Computed values

HSEsol gives P substituting for N (next to 6 Mo) in Ti2Mo6CN3 in C2 (1 in 9) a density of states within about 0.4 eV of the Fermi level of 0.375 states/eV per atom.
PBEsol gives the (11-20) surface of Ti2CoAl in R3m (7.1 Å film) a mean distance to the nearest neighbour of 2.413 Å, a distance between the film's outermost nuclei of 5.730 Å and a shortest distance between two atoms of 2.240 Å.
r2SCAN predicts that the (10$\bar{1}$0) Ca1 Pt2 surface in P6$_3$/mmc (4.6 Å film) has a density of states within about 0.2 eV of the Fermi level of 0.839 states/eV per atom.
r2SCAN gives Al8 Cu3 Pt1 Ti4 in I4/mmm an energy of mixing from TiCuAl2 and TiPtAl2 in the P4/mmm structure of -15.54 meV/atom.
r2SCAN predicts that Ca2 O8 Ru3 in C2/m has a density of states within about 0.4 eV of the Fermi level of 0.341 states/eV per atom, a spin polarisation near the Fermi level of -59.78 % and a largest spin moment on one atom of 1.282 μB.
r2SCAN gives calcium-site cadmium (CdCa) (site 2 of 3) in Ca6 Mg2 Sr1 in P4/mmm (1 in 24) a lattice constant a of 5.232 Å, a lattice constant c of 13.18 Å, a mean distance from the doped site to its 12 nearest neighbours of 3.751 Å and a change in volume per atom of -2.354 %.
PET-OMat-S+D3(BJ) (machine-learned potential) gives a sheet of ordered MoS$_{1.5}$Se$_{0.5}$ in Pmc2$_1$ (3 layers) a cleavage energy of 0.55 J/m2.
LDA predicts that the neutral iodine vacancy (VI) (4-fold site) in I1 O2 in P2$_1$/c (24-atom cell) has a net spin moment of the cell of 1 μB and a largest spin moment on one atom of 0.434 μB.
sX-LDA gives Al2 Y3 in P4/mbm a density of states within about 0.4 eV of the Fermi level of 1.060 states/eV per atom.
r2SCAN predicts that silicon-site platinum (PtSi) in β-tungsten disilicide (1 in 18) has a lattice constant a of 4.651 Å, a lattice constant c of 6.524 Å, a mean distance from the doped site to its 10 nearest neighbours of 2.639 Å and a change in volume per atom of 1.738 %.
vdW-DF3-opt2 gives a neutral H interstitial in YSc3In2N6 in P-3m1 (36-atom cell) a calculated widest gap near the Fermi level of 0.886 eV and a calculated gap between filled and empty levels of 0.000 eV.
vdW-DF3-opt2 predicts that infinite-layer CaCuO$_2$ has a density of states within about 0.4 eV of the Fermi level of 0.180 states/eV per atom.